Ta4AlC3(0001) on cubic ZnS(100), coincidence cell 2 was studied in r²SCAN+rVV10 with HSE06 band edges (remark: this method failed a lab check: a barrier's change between two metals on one substrate), where its electron barrier equals 1.71 eV and its hole barrier equals 1.70 eV.

VSi2 on InAlAs2(110) was studied in r²SCAN with HSE06 band edges (remark: this method failed a lab check: a barrier's change between two contacts on one III–V crystal; this method failed a lab check: a barrier's change between two nitrides or other such compounds on Si or Ge), where its electron barrier equals 0.534 eV and its hole barrier equals 0.826 eV.

W5Si3(110) on SiO2(110) [I-42d], coincidence cell 2 was studied in r²SCAN+rVV10 with HSE06 band edges (remark: this method failed a lab check: a barrier's change between two metals on one substrate), where its electron barrier equals 2.99 eV and its hole barrier equals 4.84 eV.

Within r²SCAN+rVV10 with HSE06 band edges, the interface between Sb(0001) and Sc2O3(110) is found to have an electron barrier of 3.08 eV.